First-principles data

formula	symmetry	functional	electron density-of-states effective mass [m_e]	effective DOS Nc (T = 300 K) [per cm³]	ΔE to next CB [eV]	hole mass [m_e]	hole DOS effective mass [m_e]	effective density of states in the valence band at 300 K [per cm³]
C7H10FN3O3S	P-1	r2SCAN+rVV10	11	9e+20	0.15	2.6	3.7	1.8e+20